Compound  Symmetry  Case  Method  Electron work function [eV]  measured
Al7Mg5O16  P2/m  (010) surface plane, terminated by 2 O, with 2 Al beneath  r2SCAN  7.19  -
Bi2La4O  I4/mmm  (001) surface plane, La-terminated, with Bi beneath  r²SCAN+rVV10  2.19  -
CsCl-type lead monotelluride  -  (221) surface plane, terminated by a half-occupied layer of Pb, with Te beneath  r²SCAN+rVV10  4.56  PbTe (cubic, Fm-3m): work function = 5 eV (298 K)
BiFeO4  I41md  (100) surface plane, O-terminated, with BiFeO2 beneath  r2SCAN  6.44  -